Task: estimate the HSE06 hybrid DFT result for monoclinic K3PO3Se in P2_1/m, No. 11.
Answer: theoretical E_g 4.49 eV

Q: What does r2SCAN meta-GGA give for orthorhombic CaAu7Zn5 in Imm2, No. 44?
A: The theoretical E_g is 0.00 eV.

Task: estimate the r2SCAN+rVV10 result for C4H6N4O in P21/c.
Answer: theoretical E_g 4.05 eV

Task: estimate the HSE06 hybrid DFT result for tetragonal MgCd2ZnTe4 in I-4, No. 82.
Answer: theoretical E_g 2.14 eV